Ba2SrHf3O9 in P4/mmm
functional: r2SCAN
remark: doubtful: it includes the strain energy of another functional's geometry
ΔH_f: -3.64 eV per atom

Al8P2N3Sb3 in P3m1
functional: PBE
ΔH_f: -0.28 eV per atom

Na2Zn2CSe in P4mm
functional: PET-OMat-S (machine-learned potential)
ΔH_f: -0.03 eV per atom

NiSnNb2O8 in C2/m
functional: PBE
ΔH_f: -2.01 eV per atom

Al2NP in Pmc2_1
functional: PBEsol
ΔH_f: -0.86 eV per atom

WMo3Te8 in Imm2
functional: PBEsol
remark: doubtful: it includes the strain energy of another functional's geometry
ΔH_f: -0.20 eV per atom

TaHf5C4Si2 in P-3m1
functional: LDA
ΔH_f: -0.91 eV per atom

CaMg4Y in F-43m
functional: r2SCAN
ΔH_f: -0.11 eV per atom

ordered W0.5Mo0.5Se2 in Pm
functional: optB88-vdW
ΔH_f: -0.52 eV per atom

LuYO3 in P3m1
functional: PBE
ΔH_f: -3.58 eV per atom

CuNi3 in Pm-3m
functional: revPBE
ΔH_f: 0.04 eV per atom

WAsBr in P-6m2
functional: PBE+D3(BJ)
ΔH_f: 0.07 eV per atom